First-principles data

With DFT-r2SCAN, we obtain for the (101) surface of tungsten molybdenum silicide WMo4Si3 (I4/mcm) (4.4-Å-thick slab) an electronic density of states near the Fermi level (within about 0.2 eV) of 0.755 states/eV per atom.
With MS1, we obtain for NbNiAl2 intermetallic (I-4m2) an electronic density of states near the Fermi level (within about 0.2 eV) of 0.833 states/eV per atom and an average band velocity magnitude at E_F of 3.052 10⁵ m/s.
With DFT-PBEsol, we obtain for the (100) surface of yttrium manganese germanide YMnGe (P4/nmm) (11.8-Å-thick slab) an electronic density of states near the Fermi level (within about 0.2 eV) of 0.850 states/eV per atom, a spin polarization near E_F of -17.92 % and a highest spin magnetic moment among all atomic sites of 2.487 μ_B.
With DFT-PBEsol, we obtain for the (110) surface of ScPtPdIn intermetallic (F-43m) (4.6-Å-thick slab) (remark: doubtful) an electronic density of states near the Fermi level (within about 0.2 eV) of 0.598 states/eV per atom.
Calculations on the (110) surface of Nb5Mo4 (I4/mmm) (20.4 Å film) with DFT-PBEsol yield an electronic density of states near the Fermi level (within about 0.2 eV) of 0.775 states/eV per atom.
Calculations on an isolated sheet of MoVS3Se (Cm) (number of layers: 1) with HSE06+D3(BJ) yield an electronic density of states near the Fermi level (within about 0.2 eV) of 0.321 states/eV per atom.
Calculations on the (101) surface of RhCu4Zn5 (P4/mmm) (11.6 Å film) with DFT-PBEsol (remark: doubtful) yield an electronic density of states near the Fermi level (within about 0.2 eV) of 0.323 states/eV per atom.
With PBEsol+SOC, we obtain for the (0001) surface of chromium carbide Cr3C2 (R-3c) (4.5-Å-thick slab) an electronic density of states near the Fermi level (within about 0.2 eV) of 0.850 states/eV per atom, a highest spin magnetic moment among all atomic sites of 0.559 μ_B and a max. abs. orbital moment on a single atom of 0.002 μ_B.
With r²SCAN+SOC, we obtain for Ag4Cu3Al intermetallic (R3m) an electronic density of states near the Fermi level (within about 0.2 eV) of 0.279 states/eV per atom.
With DFT-r2SCAN, we obtain for the (10-10) surface of WNi2 intermetallic (P6/mmm) (14.0-Å-thick slab) an electronic density of states near the Fermi level (within about 0.2 eV) of 0.802 states/eV per atom.
Calculations on an isolated sheet of tungsten rhenium selenide WReSe4 (Pmmn) (2 layers thick) with DFT (LDA) yield an electronic density of states near the Fermi level (within about 0.2 eV) of 0.447 states/eV per atom.
With r²SCAN+SOC, we obtain for Ta2W intermetallic (P-3m1) an electronic density of states near the Fermi level (within about 0.2 eV) of 0.934 states/eV per atom and an average band velocity magnitude at E_F of 4.434 10⁵ m/s.